Relaxed structures from a DFT study of the aqueous cleavage of the Si-Si bond of SiH(OH)-Si on an edge of a ten-atom cage cut from silicon and capped with H, as on a (100) face (a cluster model of silicon) by water (helped by NH3); 3 further explicit waters

They can include metastable forms and fragments. Learned potentials proposed many of the starting structures.

The reactants' complex (27 H, 1 N, 5 O and 10 Si atoms, singlet), relaxed in B3LYP-D4 in a continuum of water:
43
pbc="F F F"
O -1.777 -0.117 -0.28
Si -0.961 -0.461 1.075
Si 0.197 1.415 1.923
Si 1.728 2.206 0.33
Si 3.249 0.502 -0.218
Si 4.455 -0.049 1.72
Si 2.984 -0.802 3.387
Si 1.408 0.87 3.861
Si 1.857 -2.705 2.603
Si 0.628 -2.162 0.679
Si 2.109 -1.406 -0.976
O -2.496 -2.063 -1.934
N -0.921 1.107 -2.498
O -3.846 1.495 -0.397
O -4.894 1.231 -2.896
O -2.873 -0.291 -4.044
H -1.171 0.657 -1.558
H -1.859 -0.938 2.178
H -0.757 2.518 2.252
H 1.015 2.66 -0.897
H 2.482 3.378 0.858
H 4.193 0.982 -1.27
H 5.455 -1.111 1.415
H 5.202 1.146 2.205
H 3.754 -1.138 4.621
H 2.105 2.077 4.39
H 0.484 0.388 4.927
H 0.945 -3.215 3.665
H 2.842 -3.784 2.306
H -0.051 -3.396 0.176
H 1.352 -1.07 -2.216
H 3.102 -2.458 -1.337
H -1.727 -2.643 -2.033
H -2.21 -1.363 -1.273
H -3.633 0.242 -3.709
H -1.045 2.123 -2.451
H 0.051 0.901 -2.745
H -4.475 1.241 0.295
H -3.07 0.862 -0.299
H -4.536 1.356 -1.978
H -4.96 2.125 -3.264
H -2.773 -1.012 -3.376
H -1.562 0.702 -3.216

The products' complex (27 H, 1 N, 5 O and 10 Si atoms, singlet), relaxed in B3LYP-D4 in a continuum of water:
43
pbc="F F F"
O 2.459 -2.183 1.179
Si 1.039 -2.002 2.031
Si -0.646 -1.412 0.472
Si -0.082 -2.215 -1.658
Si -1.573 -1.53 -3.354
Si -3.336 -0.286 -2.43
Si -2.47 1.581 -1.299
Si -0.956 0.912 0.382
Si -1.277 2.917 -2.814
Si 0.503 1.649 -3.671
Si -0.376 -0.18 -4.853
O 3.122 0.221 0.027
N -0.831 0.321 4.406
O 2.649 -1.255 5.368
O 1.14 -0.895 3.198
O 2.426 1.321 2.443
H 1.317 1.137 -2.535
H 0.789 -3.374 2.565
H -1.977 -1.995 0.827
H -0.021 -3.705 -1.635
H 1.281 -1.729 -2.009
H -2.122 -2.72 -4.067
H -4.108 -1.136 -1.48
H -4.27 0.157 -3.503
H -3.589 2.364 -0.698
H -1.444 1.409 1.699
H 0.348 1.581 0.12
H -2.143 3.362 -3.942
H -0.768 4.133 -2.12
H 1.389 2.476 -4.536
H 0.718 -0.972 -5.481
H -1.258 0.327 -5.942
H 2.752 -1.378 0.684
H 2.876 0.741 0.834
H -0.727 0.219 5.42
H -0.813 1.319 4.168
H -1.74 -0.063 4.126
H 2.108 -1.132 4.537
H 3.484 -0.799 5.186
H 2.472 0.476 -0.646
H -0.024 -0.205 3.885
H 1.765 2.025 2.362
H 1.915 0.517 2.753

An intermediate (27 H, 1 N, 5 O and 10 Si atoms, singlet), relaxed in B3LYP-D4 in a continuum of water:
43
pbc="F F F"
O -1.447 1.71 -2.172
Si -1.06 1.351 -0.45
Si -1.075 -0.999 -0.769
Si 0.813 -2.227 -0.097
Si 1.153 -2.192 2.223
Si -0.727 -3.151 3.248
Si -2.637 -1.908 2.69
Si -2.898 -1.971 0.36
Si -2.297 0.327 3.31
Si -0.523 1.206 2.038
Si 1.343 0.051 2.878
O 1.257 3.562 -2.895
N 2.897 1.162 -0.786
O 0.333 1.239 -4.054
O 2.529 -0.14 -3.242
O 0.359 2.278 -0.576
H -2.342 1.43 -2.41
H -2.369 1.924 0.017
H -1.28 -1.376 -2.208
H 2.041 -1.727 -0.78
H 0.634 -3.64 -0.546
H 2.367 -2.994 2.564
H -0.546 -3.168 4.729
H -0.883 -4.569 2.813
H -3.834 -2.509 3.353
H -4.162 -1.27 -0.013
H -3.057 -3.389 -0.08
H -2.105 0.39 4.791
H -3.567 1.067 3.035
H -0.364 2.594 2.61
H 1.527 0.111 4.361
H 2.616 0.578 2.292
H 0.759 4.336 -3.198
H 0.991 2.835 -3.503
H -0.409 1.338 -3.383
H 2.829 0.64 -1.695
H 3.21 0.532 -0.041
H 1.697 0.284 -3.572
H -0.087 1.102 -4.915
H 3.571 1.929 -0.876
H 2.291 -1.063 -3.067
H 1.95 1.552 -0.559
H 0.501 2.765 -1.422

An intermediate (27 H, 1 N, 5 O and 10 Si atoms, singlet), relaxed in B3LYP-D4 in a continuum of water:
43
pbc="F F F"
O 0.126 1.758 -1.521
Si 1.558 0.939 -1.7
Si 1.296 -1.391 -1.807
Si 1.659 -2.462 0.259
Si -0.267 -3.162 1.397
Si -1.63 -4.315 -0.123
Si -2.47 -2.773 -1.675
Si -0.677 -1.965 -2.962
Si -3.533 -1.011 -0.54
Si -1.864 0.241 0.541
Si -1.386 -1.288 2.26
O -0.468 3.187 2.136
N 1.641 1.331 2.255
O 2.587 1.275 -0.44
O 0.368 4.201 -0.293
O 3.092 3.877 -0.069
H -0.518 1.305 -0.88
H 2.14 1.489 -2.953
H 2.422 -1.839 -2.686
H 2.463 -1.557 1.13
H 2.516 -3.653 -0.017
H 0.177 -4.099 2.476
H -2.76 -4.967 0.601
H -0.863 -5.4 -0.801
H -3.389 -3.483 -2.619
H -0.306 -3.014 -3.959
H -1.114 -0.775 -3.75
H -4.236 -0.208 -1.591
H -4.636 -1.626 0.269
H -2.734 1.193 1.356
H -2.529 -1.798 3.084
H -0.438 -0.704 3.268
H -1.27 2.675 1.94
H -0.244 3.632 1.284
H 0.843 2.015 2.25
H 1.325 0.437 2.643
H 2.404 1.694 2.835
H 2.878 2.226 -0.348
H 1.984 1.194 1.28
H -0.086 4.929 -0.744
H 0.208 3.394 -0.842
H 3.578 4.327 -0.776
H 2.154 4.17 -0.17
